DFT results

PdAuSn (I4mm) by HISS → lowest zone-center optical phonon frequency (negative if imaginary) 89.80 cm^-1